Ta2NbVN4 [P-6m2], O substituting for N (next to 3 Ta and 3 V), 1 in 16 by r2SCAN => substitution energy -1.1 eV